## In-site-doped In2O3 (Ia-3) with [Si]/([Si] + [In]) = 1.56% (4.8×10²⁰ cm⁻³), periodic supercell, dopant charge state q = 0, site next to 6 O, undoped r2SCAN cell parameters, site point group -3, SOC not included
r2SCAN results
remark: the same calculation in HSE06 missed its lab check; another form is close in energy, and other methods may prefer it
computed doping-induced band gap change between the host-like band edges: -0.046 eV

## InGaZnO4:Ta (R3m) at a doping concentration of 7.7×10²⁰ cm⁻³ (6.25% of Zn replaced), crystalline, Ga and Zn in distinct layers, ordered neutral dopants, lattice constants fixed at pristine r2SCAN values, dopant site symmetry m, SOC neglected
r2SCAN results
remark: the same calculation in HSE06 missed its lab check
computed doping-induced band gap change between the host-like band edges: -0.007 eV

## In2O3 (cubic, Ia-3) with 6.25% B occupancy of the In sublattice (1.9×10²¹ cm⁻³), periodic supercell, dopant charge state q = 0, site next to 6 O, undoped r2SCAN cell parameters, site point group 1, SOC not included
LAK on r2SCAN geometries results
remark: the same calculation in HSE06 missed its lab check; another form is close in energy, and other methods may prefer it; other states lie between the host-like edges
computed doping-induced band gap change between the host-like band edges: 0.002 eV

## As-site-doped AlAs (F-43m) with 6.8×10²⁰ O atoms per cm³ (3.12% of that sublattice), neutral dopant in a 3m configuration, repeated periodically, cell clamped at the dopant-free r2SCAN lattice, SO coupling ignored
LAK on r2SCAN geometries results
remark: not checked against measurements; other states lie between the host-like edges
computed doping-induced band gap change between the host-like band edges: 0.076 eV

## InN (space group P63mc) with 2.78% Te occupancy of the N sites (8.9×10²⁰ Te atoms per cm³), non-SOC calculation, ordered array of neutral impurities, host at its undoped r2SCAN lattice constants
LAK on r2SCAN geometries results
remark: the same calculation in HSE06 missed its lab check
computed doping-induced band gap change between the host-like band edges: -0.016 eV

## Se-site-doped 2H-WSe2 (P63/mmc) with an atomic ratio Cl/(Se + Cl) of 2.08% (6.7×10²⁰ cm⁻³), bulk layered material, ordered neutral dopants, lattice constants fixed at pristine r2SCAN+rVV10 values, SOC neglected
r2SCAN on r2SCAN+rVV10 geometries results
remark: the same calculation in HSE06 missed its lab check
computed doping-induced band gap change between the host-like band edges: -0.034 eV

## InSb (F-43m) with Si on 6.25% of the Sb sites (9.0×10²⁰ cm⁻³), periodic array of neutral dopants, at the undoped r2SCAN+rVV10 lattice, no spin-orbit coupling
TASK on r2SCAN geometries results
remark: the same calculation in HSE06 missed its lab check
computed doping-induced band gap change between the host-like band edges: 0.020 eV